First-principles data

Within GGA-PBEsol, wurtzite CdS [P6<sub>3</sub>mc, #186] (+1.2% biaxial strain parallel to (0001)) is found to have a lowest optical phonon at the zone centre (negative if imaginary) of 44.41 cm⁻¹.
Within MACE-MPA-0 (machine-learned potential), tetragonal BiScO<sub>2</sub>S [I4mm, #107] (constrained to the ScBiO<sub>2</sub>Se lattice) is found to have a lowest optical phonon at the zone centre (negative if imaginary) of -74.03 cm⁻¹.
Within MACE-MPA-0 (machine-learned potential), tetragonal CoNa₅SO₂ [#123] ((001) in-plane biaxial strain of -1.5%) is found to have a lowest optical phonon at the zone centre (negative if imaginary) of 78.71 cm⁻¹.
Within GGA-PBEsol, cubic TaKO<sub>3</sub> (+0.8% biaxial strain parallel to (001)) is found to have a lowest optical phonon at the zone centre (negative if imaginary) of -80.87 cm⁻¹, a mean electronic relative permittivity of 5.583, a long-wavelength refractive index (mean over directions) of 2.363 and a birefringence (extraordinary less ordinary index) of -0.006. In the lab, unstrained TaKO3 (Pm-3m) shows an electronic permittivity of 4.592. In the lab, unstrained TaKO3 (cubic, Pm-3m) shows a refractive index of 2.24 (single crystal, at 623 nm).
Within GGA-PBEsol, thortveitite-type In<sub>2</sub>Ge<sub>2</sub>O<sub>7</sub> (+1% uniaxial deformation along [001]) (remark: doubtful) is found to have a lowest optical phonon at the zone centre (negative if imaginary) of -64.90 cm⁻¹.
1T-PtSe<sub>2</sub> [P-3m1, #164] was studied in rev-vdW-DF2, where its lowest optical phonon at the zone centre (negative if imaginary) equals 162.4 cm⁻¹.
orthorhombic ordered PbS<sub>0.5</sub>Se<sub>0.5</sub> [Pmmn, #59] was studied in MACE-MPA-0 (machine-learned potential), where its lowest optical phonon at the zone centre (negative if imaginary) equals -27.57 cm⁻¹.
Within r2SCAN meta-GGA, hexagonal VB<sub>2</sub> (-2% biaxial strain parallel to (0001)) is found to have a lowest optical phonon at the zone centre (negative if imaginary) of 494.8 cm⁻¹.